Calculated properties

According to r²SCAN, Sr2Ca2SiGe (Imma) has an avg. distance from Si to its 5 NNs of 3.055 angstrom. At the r²SCAN level, Sr3Zn6Al3SiGe2 (C2) shows an avg. distance from Si to its 5 NNs of 2.579 angstrom and an avg. distance from Ge to its 5 NNs of 2.625 angstrom. At the GGA-PBEsol level, Eu2Mg4SiGe3 (Amm2) shows an avg. distance from Si to its 5 NNs of 2.648 angstrom.